Simulation summary

With transition-state theory on r2SCAN+rVV10, we obtain for the reaction N2H4 → NHNH2* + H* (dissociative adsorption) on bare Ni(111) (0.83 nm² cell) (remark: this method missed its lab check on barriers) a log10 of the rate constant of crossing the barrier in s⁻¹ (from the adsorbed state, 100 °C) of 2.4, a log10 of the rate constant of crossing the barrier in s⁻¹ (from the adsorbed state, 200 °C) of 4.6, a log10 of the rate constant of crossing the barrier in s⁻¹ (from the adsorbed state, 300 °C) of 6.1 and a log10 of the rate constant of crossing the barrier in s⁻¹ (from the adsorbed state, 400 °C) of 7.1.